Calculated properties

The recoil ejection of SiF2 from the surface of α-quartz SiO2(0001) with 9.7 geminal silanols per nm², then modified (OH replaced by F: 6.3 per nm²) (kick along the outward normal to the group SiF2 as a whole, which has 2 Si-O bonds to the surface and whose Si lies 1.28 Å below the highest atom, 1.44 nm² cell at 0 K, one trajectory after a recoil of 17.77 eV) was studied in r²SCAN molecular dynamics (remark: may be off, as the trajectory didn't conserve energy well), where its greatest force pulling the SiF2 back equals 9.43 eV/Å, its rise of the SiF2 at the greatest force equals 1.28 Å, its angle of its flight from the normal (as the SiF2O comes clear) equals 37 degrees, its kinetic energy of its lateral motion (as the SiF2O comes clear) equals 0.21 eV, its kinetic energy of its rotation and vibration (as the SiF2O comes clear) equals 1.40 eV and its kinetic energy of the slab (as the SiF2O comes clear) equals 5.55 eV.